DFT results

gaseous Hf(CH2SiH2CH2SiH2N(CH3)2)(N(CH3)2)2Cp; ωB97X-D3(BJ); total dipole moment 3.14 D
α-quartz SiO<sub>2</sub>(0001) with a geminal silanol density of 9.7 nm⁻², surface O atom (bonded to H, and to C of the adsorbate; accepting an H bond from O, donating an H bond to O; 0.7 Å above the adsorbate-free surface's top heavy atom) beside reacted CF2 (turned into CHF2O (with OH from the slab, on Si)), surface coverage 0.70 nm⁻²; HSE06 ΔSCF on r²SCAN+rVV10 geometries (remark: its lab check passed, but had no case like this; other products may be lower); O 1s core-level binding energy (CLBE, from the surface's pre-adsorption vacuum level, aligned to one measured peak) 539.11 eV; O 1s binding energy shift relative to the substrate peak 1.13 eV